First-principles data

Hf3ZrO8 [P-4m2], on the lattice of Hf3TiO8 | r2SCAN | electron effective mass: 1.09 m₀
LuYAl2O6 [R32] | r2SCAN | electron effective mass: 1.22 m₀
ZnSn3O4 [P4mm] | r2SCAN+D3(BJ) | electron effective mass: 0.50 m₀
KCuO [I4/mmm], lattice parameters set to RbCuO values | PBEsol+U | electron effective mass: 0.61 m₀
K4HfCO6 [Imm2] | r2SCAN | electron effective mass: 0.57 m₀
Mg4S3Te [P3m1] | PW91 | electron effective mass: 0.23 m₀
Ba2CaMoO6 [Fm-3m], +3% biaxial strain in the (001) plane, other dimensions held | PBE | electron effective mass: 0.94 m₀
YGa2AlN4 [P-42m] | LDA | electron effective mass: 0.22 m₀
BiSbGa2Te6, freestanding sheet, +6% equibiaxial in-plane strain | GLLB-SC | electron effective mass: 0.20 m₀
CPH6F, freestanding sheet | PBE+D2 | electron effective mass: 0.88 m₀
wurtzite AlSb, (11-20) plane strained biaxially by +1%, remaining dimensions unchanged | AM05 | electron effective mass: 0.15 m₀ [lab value: unstrained AlSb (F-43m): electron mass = 0.39 m_e (300 K)]
Re2Se4Cl5 [P1] | LDA (remark: doubtful) | electron effective mass: 4.14 m₀
Na2MgSe2 [Ibam] | PBEsol+D3(BJ) | electron effective mass: 0.21 m₀
WMoS2Se2 [Cm], +2.4% uniaxial deformation along [001] | mBJ | electron effective mass: 0.75 m₀
ZrSn3Se8 [P-3m1], -1.5% (0001) biaxial strain | rVV10 (remark: doubtful: the gap is so narrow that the bands may be inverted) | electron effective mass: 0.48 m₀
LuScSi2O7 [C2], (100) plane strained biaxially by +3.6%, remaining dimensions unchanged | PBEsol | electron effective mass: 2.40 m₀
In3GaO6 [R3], +1.6% (10-10) biaxial strain | PBE | electron effective mass: 0.16 m₀
AsI3 [R-3], at 1 GPa | rev-vdW-DF2 | electron effective mass: 0.39 m₀
In7P6As [R3m], +0.8% (0001) biaxial strain | PBEsol (remark: doubtful: the gap is so narrow that the bands may be inverted) | electron effective mass: 0.03 m₀
CaFCl [P63/mmc] | PBE+D3 | electron effective mass: 0.55 m₀
ZrSn3S8, sheet, +1.2% biaxial strain in its plane | r2SCAN | electron effective mass: 0.39 m₀
Sc8AlInN10 [P2/m] | LDA (remark: doubtful: the gap is so narrow that the bands may be inverted) | electron effective mass: 0.31 m₀
SnSi5C6 [P3m1], -2.4% (0001) biaxial strain | PBE+D3 | electron effective mass: 0.52 m₀
MgSn3O4 [P4mm] | r2SCAN | electron effective mass: 0.47 m₀
Pb3ZrTi2O9 [Cm], +0.5% biaxial strain in the (001) plane | WC (remark: doubtful) | electron effective mass: 0.84 m₀
α-PbF2, -1% (010) biaxial strain | PBEsol | electron effective mass: 0.88 m₀
Sc3InN4 [R-3m] | PBEsol | electron effective mass: 0.42 m₀
MgCdZnTe3 [P3m1] | PBE | electron effective mass: 0.10 m₀
MgCdSnGeO6 [R3] | vdW-DF-cx | electron effective mass: 0.21 m₀
TaNbSb2O10 [Pm] | vdW-DF-C09 | electron effective mass: 0.45 m₀
HfZrSi2O8 [C222] | r2SCAN (remark: doubtful) | electron effective mass: 1.24 m₀
SrPbTiSnO6 [Pmmm], at a pressure of 2.5 GPa | r2SCAN (remark: doubtful) | electron effective mass: 1.16 m₀